According to PBEsol, ordered Hf0.25Zr0.75C [P4/mmm, no. 123] ((001) biaxial strain, ε = -0.5%) has a calculated energy gap of 0.00 eV.